Calculations on In2Ga4P3Sb3 (P3m1) with PET-OMAD-S (machine-learned potential) yield a heat of formation of -0.1 eV atom⁻¹.
With LDA, we obtain for C7Br9N (Fdd2) (remark: doubtful: it includes the strain energy of another functional's geometry) a heat of formation of 0.0 eV atom⁻¹.
Calculations on In3Al2Sb2As3 (Imm2) with PET-OMat-S (machine-learned potential) yield a heat of formation of -0.2 eV atom⁻¹.
Calculations on TiPtS4 (I41md) with r2SCAN-L (remark: doubtful: it includes the strain energy of another functional's geometry) yield a heat of formation of -0.7 eV atom⁻¹.
Calculations on La6In2AlGe (F222) with r2SCAN+SOC yield a heat of formation of -0.6 eV atom⁻¹.
Calculations on V2Rh (I4/mmm) with optB86b-vdW (remark: doubtful: it includes the strain energy of another functional's geometry) yield a heat of formation of -0.2 eV atom⁻¹.
With HSE, we obtain for GaNi2Al (Fm-3m) (remark: doubtful: it includes the strain energy of another functional's geometry) a heat of formation of -0.6 eV atom⁻¹.
With GGA-PBEsol, we obtain for CdBe7S5Se3 (P3m1) a heat of formation of -0.9 eV atom⁻¹.
Calculations on TaCo4Ti5 (P4/mmm) with WC (remark: doubtful: it includes the strain energy of another functional's geometry) yield a heat of formation of -0.3 eV atom⁻¹.
With PET-OMat-S (machine-learned potential), we obtain for Nb4V (I4/m) a heat of formation of 0.0 eV atom⁻¹.
With HSE, we obtain for Hf5Ti3Ta6 (Pm) (remark: doubtful: it includes the strain energy of another functional's geometry) a heat of formation of 0.1 eV atom⁻¹.
Calculations on BaBi2Nb2O9 (I4/mmm) with rev-vdW-DF2 yield a heat of formation of -2.5 eV atom⁻¹.
With optB88-vdW, we obtain for Ba3Ag3Cd2GaGe6 (F222) (remark: doubtful: it includes the strain energy of another functional's geometry) a heat of formation of -0.4 eV atom⁻¹.
Calculations on Ag2WBr6 (R-3) with vdW-DF-C09 (remark: doubtful: it includes the strain energy of another functional's geometry) yield a heat of formation of -0.7 eV atom⁻¹.
Calculations on CSi5 (R32) with N12 yield a heat of formation of 0.2 eV atom⁻¹.
With r²SCAN, we obtain for RuCo6Ag3 (P3m1) (remark: doubtful: it includes the strain energy of another functional's geometry) a heat of formation of 0.3 eV atom⁻¹.